First-principles data

Calculations on the ligand-exchange equilibrium [WO₂(C₂H₃O₂)(OH)₂(H₂O)]⁻ + C₂H₄O₂ ⇌ [WO₂(C₂H₃O₂)₂(OH)(H₂O)]⁻ + H₂O in water (ligand, in any protonation state: acetate) with r2SCAN-D4/SMD//B3LYP-D4 with no outer waters (remark: not checked against measurements, and ωB97M-V/SMD's mean absolute error on binding constants is 9.3 log units) yield a log_10 K (25 °C) of -1.8.
With r2SCAN with semicore states, we obtain for an In atom (bonded to 6 O at 2.05 to 2.57 Å) in amorphous In-Ga-O with In:Ga = 1:1 (sample 8, generated by quenching, no defect introduced) (remark: such values missed their lab check, which had only other elements; a learned potential made the glass) a quadrupole coupling constant C_Q of ¹¹⁵In of 303 MHz.
With r2SCAN, we obtain for interstitial N in luzonite Ga3AlAs4 in P-43m (an ordered alloy) a shortest N–As bond length, q = 0 of 1.81 Å and a shortest N–Al bond length, q = -1 of 1.83 Å.
Calculations on the dissociation of Ta(CH₃)₂(NH)Cl₂* into Ta(CH₃)₂NCl₂* and H* on N-terminated ε-TaN(101̄1) with harmonic transition-state theory on r2SCAN+rVV10//rev-vdW-DF2 (remark: the same calculation in rev-vdW-DF2 missed its lab check on barriers; the barrier may be far too high, as the path may not begin at the reactant's lowest pose) yield a 200 °C forward rate constant, log10(k/s⁻¹) of 5.3, a 300 °C forward rate constant, log10(k/s⁻¹) of 6.9 and a 400 °C forward rate constant, log10(k/s⁻¹) of 8.0.